Computed values

Q: What does PBEsol+SOC give for Co3AgAl4 (P3m1)?
A: The net moment is 0.4 μB per atom.